DFT results

Within vdW-DF, monoclinic NaAuSe₂ in C2/m (remark: doubtful: it relaxed to a cell whose proportions differ from the given one's by over 8%) is found to have a lowest optical-branch frequency at the BZ center (negative for an imaginary mode) of 75.49 cm⁻¹.

Within HSE06, cubic Ba₂IrZnO₆ in Fm-3m (at a pressure of 6 GPa) (remark: not the ground state) is found to have a lowest optical-branch frequency at the BZ center (negative for an imaginary mode) of 124.7 cm⁻¹.

Within HSE06+D3(BJ), monoclinic NbCdCl₄ in C2/m is found to have a lowest optical-branch frequency at the BZ center (negative for an imaginary mode) of 25.15 cm⁻¹.

Within rVV10, trigonal FeGa₂O₄ in P-3m1 is found to have a lowest optical-branch frequency at the BZ center (negative for an imaginary mode) of 73.30 cm⁻¹.

Within PET-OMat-S (machine-learned potential), Y3Au2Ga in P4/mmm is found to have a lowest optical-branch frequency at the BZ center (negative for an imaginary mode) of 45.97 cm⁻¹.

Within r2SCAN, tetragonal Ti₂VSi₂ in P4/mbm is found to have a lowest optical-branch frequency at the BZ center (negative for an imaginary mode) of 148.2 cm⁻¹.

rhombohedral H₄PbNCl₃ in R3 (shear strain of +2.25% between the [1-100] and [0001] directions) was studied in r2SCAN, where its lowest optical-branch frequency at the BZ center (negative for an imaginary mode) equals 58.41 cm⁻¹, its mean high-frequency relative permittivity equals 3.279 and its static refractive index n(0) averaged over directions equals 1.811.

hexagonal ZrPtZn in P-62m was studied in r2SCAN, where its lowest optical-branch frequency at the BZ center (negative for an imaginary mode) equals 90.90 cm⁻¹.

Within r2SCAN, Zr2TaNbGe2 in Immm (-1.5% biaxial strain in the (001) plane) is found to have a lowest optical-branch frequency at the BZ center (negative for an imaginary mode) of 121.7 cm⁻¹.

monoclinic SiO₂ in C2 was studied in HSE06, where its lowest optical-branch frequency at the BZ center (negative for an imaginary mode) equals 32.34 cm⁻¹.

tetragonal Mg₂LaZn₂ in I4/mmm (-3% biaxial strain parallel to (110), zero out-of-plane strain) was studied in vdW-DF2 (remark: doubtful: the differences between the cells may be largely numerical noise or rounding), where its lowest optical-branch frequency at the BZ center (negative for an imaginary mode) equals 91.45 cm⁻¹.

tetragonal NaGaSe₂ in I-42d was studied in LDA, where its lowest optical-branch frequency at the BZ center (negative for an imaginary mode) equals 47.08 cm⁻¹.

Within r2SCAN, monoclinic SrLaO₄ in Cm (biaxial ε∥ = +2.25%, (100) plane) is found to have a lowest optical-branch frequency at the BZ center (negative for an imaginary mode) of 97.12 cm⁻¹.

Ti3Pt in P63/mmc was studied in PET-OMat-S (machine-learned potential), where its lowest optical-branch frequency at the BZ center (negative for an imaginary mode) equals -96.03 cm⁻¹.

Within PET-MAD-S 1.6 (machine-learned potential), rhombohedral Ta₂W₄Mo in R-3m (+1.6% uniaxial strain parallel to [0001]) is found to have a lowest optical-branch frequency at the BZ center (negative for an imaginary mode) of 114.2 cm⁻¹.

Within r2SCAN, NiZrO3 in R-3 (+0.5% biaxial strain in the (10-10) plane) is found to have a lowest optical-branch frequency at the BZ center (negative for an imaginary mode) of 167.3 cm⁻¹.

Within PBEsol, CsAg2TlCl4 in P2/m (on the lattice of CsK2TlCl4) is found to have a lowest optical-branch frequency at the BZ center (negative for an imaginary mode) of -37.57 cm⁻¹, a mean high-frequency relative permittivity of 3.397 and a static refractive index n(0) averaged over directions of 1.843.

monoclinic TaWIr₁₀ in C2/m was studied in r2SCAN, where its lowest optical-branch frequency at the BZ center (negative for an imaginary mode) equals 91.58 cm⁻¹.

monoclinic WP₂ in C2/m (biaxial ε∥ = +1.5%, (100) plane) was studied in PBEsol, where its lowest optical-branch frequency at the BZ center (negative for an imaginary mode) equals 132.8 cm⁻¹.

cubic HfNi₄Au in F-43m was studied in PBEsol, where its lowest optical-branch frequency at the BZ center (negative for an imaginary mode) equals 123.6 cm⁻¹.

orthorhombic Ca₂MgTe₂S in Immm was studied in WC, where its lowest optical-branch frequency at the BZ center (negative for an imaginary mode) equals -133.8 cm⁻¹.

Within r2SCAN, rhombohedral LaAuGa₂ in R-3m (+3% biaxial strain parallel to (0001), zero out-of-plane strain) is found to have a lowest optical-branch frequency at the BZ center (negative for an imaginary mode) of 62.58 cm⁻¹.

tetragonal ZrTiPt₂Si₂ in P-4m2 (-2.4% biaxial strain parallel to (100), zero out-of-plane strain) was studied in r2SCAN+D3(BJ), where its lowest optical-branch frequency at the BZ center (negative for an imaginary mode) equals 110.6 cm⁻¹, its mean high-frequency relative permittivity equals 15.36 and its static refractive index n(0) averaged over directions equals 3.919.

trigonal AgCuF₆ in P312 (shear strain of +2.4% between the [11-20] and [1-100] directions) was studied in HSE06, where its lowest optical-branch frequency at the BZ center (negative for an imaginary mode) equals 143.1 cm⁻¹.

cubic Rh₃Sn in Pm-3m was studied in WC, where its lowest optical-branch frequency at the BZ center (negative for an imaginary mode) equals 123.1 cm⁻¹.

cubic Zn₂LaCu in F-43m was studied in PBEsol, where its lowest optical-branch frequency at the BZ center (negative for an imaginary mode) equals 85.90 cm⁻¹.

trigonal Li₂SrSe₂ in P-3m1 was studied in PBEsol, where its lowest optical-branch frequency at the BZ center (negative for an imaginary mode) equals 101.0 cm⁻¹, its mean high-frequency relative permittivity equals 4.935, its static refractive index n(0) averaged over directions equals 2.221 and its double refraction (ne − no) equals -0.006.

monoclinic SbNO in Cc was studied in r2SCAN, where its lowest optical-branch frequency at the BZ center (negative for an imaginary mode) equals 133.1 cm⁻¹.

Within PBEsol, tetragonal RhCo₃Zn₄ in P4/mmm (fixed RhPt₃Zn₄ cell) is found to have a lowest optical-branch frequency at the BZ center (negative for an imaginary mode) of -35.39 cm⁻¹.

Within HSE06, PbPtO4 in I41md (on the lattice of SnPtO4) is found to have a lowest optical-branch frequency at the BZ center (negative for an imaginary mode) of -123.2 cm⁻¹.

rhombohedral La₂CoNiSe₆ in R-3 was studied in PBEsol, where its lowest optical-branch frequency at the BZ center (negative for an imaginary mode) equals 56.70 cm⁻¹.

Within r2SCAN, MgNbCu4 in F-43m is found to have a lowest optical-branch frequency at the BZ center (negative for an imaginary mode) of 98.43 cm⁻¹.